{"compound": "Pd3Pt3Ga2", "space_group": "Pmmm", "method": "r2SCAN", "unscreened plasma energy of free electrons [eV]": 4.55, "least unscreened plasma energy over polarisations [eV]": 4.49, "lowest plasmon [eV]": 23.20, "sunlight absorbed by an opaque piece [%]": 39, "daylight through a 10 nm film [%]": 13, "width of hyperbolic range [eV]": 0.00}
{"compound": "Sc₄PdPt₅", "space_group": "No. 12", "method": "r2SCAN", "unscreened plasma energy of free electrons [eV]": 3.67, "least unscreened plasma energy over polarisations [eV]": 3.04, "lowest plasmon [eV]": 11.35, "sunlight absorbed by an opaque piece [%]": 42, "daylight through a 10 nm film [%]": 23, "width of hyperbolic range [eV]": 0.00}